First-principles data

- SrTa7O9 in P4/mmm: HSE06 average DOS within approximately ±0.4 eV of the Fermi level 0.140 states/eV per atom, isotropic shear modulus μ (Hill approximation) 144.5 GPa, modulus of elasticity (Hill average) 361.1 GPa, C11 554.2 GPa, C12 109.6 GPa, C13 110.0 GPa
- CdAl4Sb4Se in R3m, ε_[11-20] = -1.2%, uniaxial: r2SCAN cell volume per atom 29 Å³/atom
- SnSe in P21/m: r2SCAN-L me* 0.26 m0
- TaMoCo5Cu in P4/mmm: MACE-MPA-0 (machine-learned potential) compression modulus 228 GPa